First-principles data

At the transition-state theory on optB88-vdW//r²SCAN+rVV10 level, the reaction O-[C3H9Si]* + ZrCl4 → O-ZrCl3* + [C3H9Si]Cl at a full inhibitor layer of (dimethylamino)trimethylsilane (bound by SiMe3(NMe2) + H* → SiC3H9* + C2H7N; 2.8 per nm²) on a-SiO2 slab with 4.1 surface OH per nm² (10 Pa gas pressure, 1.45 nm² cell) (remark: not checked against measurements; one patch of a glass that a learned potential made; the slab has a lower form; with estimated vibrations) shows a log10 of the first-order rate constant for reaction of the adsorbed species, in s⁻¹, at 250 °C of -4.4.